Computed values

Si(100)-(2×1) passivated with one H per dimer atom (two per dimer), etch step (*Si)2(*SiH)SiH + HBr(g) → (*Si)2SiHBr + *SiH2 (HBr breaking the Si-Si dimer bond), simulation cell with a 1.18 nm² cross-section parallel to the surface / transition-state theory on ωB97M-V//r2SCAN+rVV10 with a CCSD(T) cluster correction (remark: r2SCAN+rVV10 missed its lab check on barriers) / log10 of the reaction rate per free site (s⁻¹) from the gas at 1 Torr and 25 °C: -18.0 / log10 of the reaction rate per free site (s⁻¹) from the gas at 1 Torr and 250 °C: -9.0 / log10 of the reaction rate per free site (s⁻¹) from the gas at 1 Torr and 600 °C: -4.0 / log10 of the surface reaction rate constant in s⁻¹ at 25 °C, from the adsorbed state: -11.8 / log10 of the surface reaction rate constant in s⁻¹ at 250 °C, from the adsorbed state: -1.9
α-cristobalite SiO2(101) with 4.9 single silanols per nm², reaction O-MoCl4* + SiH4 → O-MoHCl3* + SiH3Cl (ligand swap with a co-reactant; following O-H* + MoCl5 → O-MoCl4* + HCl; the grafted Mo is bonded to one O of the surface), 1.63 nm² cell / transition-state theory on r2SCAN+rVV10 (remark: not checked against measurements) / log10 of the reaction rate per free site in s⁻¹ from the gas at 1 Torr and 100 °C: -4.6 / log10 of the reaction rate per free site in s⁻¹ from the gas at 1 Torr and 200 °C: -3.2 / log10 of the reaction rate per free site in s⁻¹ from the gas at 1 Torr and 300 °C: -2.2 / log10 of the reaction rate per free site in s⁻¹ from the gas at 1 Torr and 400 °C: -1.5 / log10 of the surface reaction rate constant in s⁻¹, starting from the adsorbed state, at 100 °C: 3.9
Si0.5Ge0.5(100), with OH on each dimer's Si and H on its Ge, on alternate sides of the row, etch step (*Ge)(*GeH)(*Si)Si(OH) + HBr(g) → (*Ge)(*GeH)SiBr(OH) + *SiH (HBr breaking the Si-Si back bond), at the Si that starts bonded to O at 1.66, Si at 2.36, Ge at 2.40 and Ge at 2.47 Å, whose 2.36 Å bond breaks, 1.22 nm² cell / transition-state theory on HSE06-D3(BJ)//r2SCAN+rVV10 (remark: r2SCAN+rVV10 missed its lab check on barriers; a lower path may exist; one random arrangement of the alloy; other bonds change too) / log10 of the reaction rate per free site in s⁻¹ from the gas phase at 1 Torr and 25 °C: -11.0 / log10 of the reaction rate per free site in s⁻¹ from the gas phase at 1 Torr and 250 °C: -5.2 / log10 of the reaction rate per free site in s⁻¹ from the gas phase at 1 Torr and 600 °C: -2.1 / log10 k (k in s⁻¹, reaction from the adsorbed state, 25 °C): -8.4 / log10 k (k in s⁻¹, reaction from the adsorbed state, 250 °C): 0.8 / log10 k (k in s⁻¹, reaction from the adsorbed state, 600 °C): 5.7